DFT results

monoclinic MgCdHg2Te4 (space group Cm) by DFT (r2SCAN) (remark: without LO-TO splitting) -> maximum zone-center phonon frequency (no LO-TO splitting) 247 cm⁻¹